Calculated properties

crystalline W3MoN4/a-ZrO2, interfacial oxygen 4.5 nm⁻² by r²SCAN (remark: a learned potential made the glass) → workfunction of the detached gate metal 5.930 eV
Ta3Rh/a-HfO2 by r²SCAN (remark: a learned potential made the glass) → workfunction of the detached gate metal 4.025 eV, unrelaxed work of separation 3.288 J/m²